Simulation summary

Crystal  Space group  Method  Formation energy per atom [eV/atom]
silver copper sulfide (AgCuS)  Cmcm, no. 63  r²SCAN  -0.19
YAlSi  Cmcm, no. 63  GGA-PBE  -0.64
ordered W0.5Mo0.5Te2  P2_1/m, no. 11  PBE+D3(BJ)  -0.16
W3S4Se2  Cm, no. 8  PBE+D3(BJ)  -0.81